* ordered Ta₀.₅Nb₀.₅Co₃ (space group P4/mmm, tetragonal), [001] axis strained uniaxially by +2.4%: WC D(E) averaged from about 0.2 eV below to about 0.2 eV above E_F 1.061 states/eV per atom
* C15 V₂Ta (space group Fd3̄m, cubic), [001] axis strained uniaxially by +1%: GGA-PBEsol D(E) averaged from about 0.2 eV below to about 0.2 eV above E_F 1.483 states/eV per atom, E_strained − E_unstrained 0.556 meV per atom, uniaxial stress (+ tensile, − compressive) 1.331 GPa
* Zr2PtNiSi4 (space group Pm), +1% biaxial strain in the (001) plane: r²SCAN D(E) averaged from about 0.2 eV below to about 0.2 eV above E_F 0.282 states/eV per atom
* Sn₃Ba₂ (space group Immm, orthorhombic): GGA-PBE D(E) averaged from about 0.2 eV below to about 0.2 eV above E_F 0.657 states/eV per atom
* ordered Ta₀.₅Nb₀.₅C (space group P6̄m2, hexagonal), +3% strain along the [112̄0] axis, no transverse cell relaxation: LDA D(E) averaged from about 0.2 eV below to about 0.2 eV above E_F 0.466 states/eV per atom, average v_F 5.825 10⁵ m/s
* Ti₂Zr (space group P6/mmm, hexagonal), (0001) in-plane biaxial strain of +1.5%: GGA-PBEsol D(E) averaged from about 0.2 eV below to about 0.2 eV above E_F 1.103 states/eV per atom, average v_F 2.328 10⁵ m/s, E_strained − E_unstrained 4.340 meV per atom, avg. in-plane stress (+ = tension) 3.268 GPa
* AgInO (space group Cmme, orthorhombic), pressurized to 6 GPa: PBE+D3(BJ) D(E) averaged from about 0.2 eV below to about 0.2 eV above E_F 0.106 states/eV per atom
* Tl₃In₃LuMg (space group P4̄m2, tetragonal), (001) biaxial strain, ε_∥ = +1%, ε_⊥ = 0: GGA-PBE D(E) averaged from about 0.2 eV below to about 0.2 eV above E_F 0.535 states/eV per atom, E_strained − E_unstrained 1.539 meV per atom, avg. in-plane stress (+ = tension) 0.811 GPa